Calculated properties

crystal, symmetry, method, remark, highest Γ-point phonon frequency [cm⁻¹]
Cu2VAlO4, P-3m1, CHGNet 0.3.0 (machine-learned potential), without LO-TO splitting, 665